First-principles data

[PW91] In2GaAs3 (I-4m2), (100) surface, 8.4 Å film (remark: doubtful: it includes the strain energy of another functional's geometry): surface energy σ = 0.47 J/m^2
[RPBE] Cu2GeSe3 (Cc), neutral Cu-on-Ge antisite, 36-atom cell, from the pure elements (remark: doubtful: it includes the strain energy of another functional's geometry): formation energy = 0.12 eV